bixbyite In2O3(111) with 3.4 bridging OH nm⁻², after Br substitution of 1.1 OH nm⁻², simulation cell with a 1.78 nm² cross-section parallel to the surface
functional: r2SCAN+rVV10
remark: from a provisional projection
Br-In ICOHP (avg.), added Br attached to 2 In: -2.61 eV
ICOBI bond index of the Br–In bonds, averaged over added Br with In coordination number 2: 0.40